Calculated properties

Calculations on the Pb_{Bi} defect in a sheet of SiBiTe3 (substituted fraction x = 1/6) with r²SCAN+rVV10 (remark: doubtful) yield a net μ_spin per cell of 0.467 μ_B and a maximum local spin moment of 0.030 μ_B. With HSE, we obtain for the Pd_{Ni} defect (site 2 of 4) in Ni4Co5Rh (space group P1, No. 1) (substituted fraction x = 1/12) (remark: doubtful: the cell isn't fully relaxed) a ΔE_sub of -0.17 eV. Calculations on Ti4Zr3HfN8 (space group R3m, No. 160) with GGA-PBEsol yield a formation energy per atom of -1.88 eV/atom. With MACE-MPA-0 (machine-learned potential), we obtain for the P_{S} defect in EuRbS2 (space group R-3m, No. 166) (substituted fraction x = 1/14) a ΔE_sub of 2.59 eV. With AM05, we obtain for the (010) Zr5CN4 surface (space group Immm, No. 71) (6.9-Å-thick slab) (remark: doubtful: it includes the strain energy of another functional's geometry) an E_surf of 1.64 J/m^2. Calculations on the V_{Te}^{0} defect in In2TeS4 (space group I4/m, No. 87) (calculated in a cell of 28 atoms) with SCAN yield a net μ_spin per cell of 2 μ_B and a maximum local spin moment of 0.254 μ_B. Calculations on a neutral In vacancy (site 2 of 2) in Au12In3Bi (space group Amm2) (32-atom cell) with HSE yield a DOS near E_F (about ±0.4 eV) of 0.244 states/eV per atom. With vdW-DF-cx, we obtain for the (10-10) Ga2IrBa surface (space group P6_3/mmc, No. 194) (3.7-Å-thick slab) a DOS near E_F (about ±0.2 eV) of 0.720 states/eV per atom. With GGA-PBEsol, we obtain for the (001) NbGe surface (space group P2_13, No. 198) (7.6-Å-thick slab) an E_surf of 1.92 J/m^2. With HSEsol, we obtain for Ni2RhPdAsP (space group P4mm, No. 99) an average volume per atom of 12.4 A^3/atom. Calculations on NiCuSrP2 (space group I-4m2, No. 119) with r²SCAN yield a cell parameter a of 4.044 Å and a cell parameter along the c axis of 9.678 Å. Calculations on a two-dimensional crystal of ZrS2 (space group R-3m, No. 166) (3L) with HISS yield an average electron effective mass of 0.48 m0. Calculations on a slab model of the (100) surface of PdLa2Ca (approximately 11 Å thick, indexed in the ordered unit cell, with Ba on the outermost Ca sites) with r²SCAN yield a vacuum work function of 2.48 eV. With SevenNet-0 (machine-learned potential), we obtain for Ga3PdPt2Mg3 (space group P-62m, No. 189) (remark: doubtful: it relaxed to a cell whose proportions differ from the given one's by over 8%) a lowest optical-branch frequency at the BZ center (negative for an imaginary mode) of 69.03 cm^-1. With GGA-PBEsol, we obtain for Al2ZnAu8 (space group P-1, No. 2) an average volume per atom of 16.7 A^3/atom. Calculations on Ti7HfN4 (space group Imm2, No. 44) with r²SCAN yield a DOS near E_F (about ±0.4 eV) of 0.461 states/eV per atom. Calculations on BaCa3Sr2Fe2O12 (space group P-4) with vdW-DF (remark: doubtful: it includes the strain energy of another functional's geometry) yield a formation energy per atom of -2.31 eV/atom. With r²SCAN, we obtain for the Ag_{Al} defect in AlV3 (space group Pm-3n, No. 223) (substituted fraction x = 1/8) a DOS near E_F (about ±0.4 eV) of 1.266 states/eV per atom, an electron spin polarization in an energy window around E_F of -5.38 %, a net μ_spin per cell of 8.133 μ_B and a maximum local spin moment of 0.294 μ_B. Calculations on the (100) surface of PoGa2Se4 (space group I4/m) (7.5 Å film) with r²SCAN yield an average nearest-neighbor distance of 2.445 Å, a distance between the top and bottom atomic planes of the slab of 6.685 Å and a minimum distance between any two atoms of 2.357 Å. With rev-vdW-DF2, we obtain for the Ta_{Zr} defect (site 1 of 2) in Pt2Zr2Se7Te (space group P3m1, No. 156) (substituted fraction x = 1/6) a DOS near E_F (about ±0.4 eV) of 0.331 states/eV per atom. Calculations on a two-dimensional crystal of VZr2Hf2Se10 (space group C2/m, No. 12) (1 layer thick) with optB88-vdW yield a vacuum work function of 5.76 eV. Calculations on GdPd2Si (space group Pnma) with GGA-PBEsol yield a lowest optical-branch frequency at the BZ center (negative for an imaginary mode) of 53.82 cm^-1. With HSE, we obtain for the Cl_{Se} defect (site 2 of 4) in KAsSe2 (space group Cc, No. 9) (substituted fraction x = 1/16) (remark: doubtful) a calculated max. energy gap near E_F of 1.048 eV. Calculations on a (101) film of LaPdBi2 (about 8 Å thick (on the ordered crystal's own axes), with Pb for the outermost Bi) with HSE12 yield a calculated VBM–CBM gap of 0.00 eV.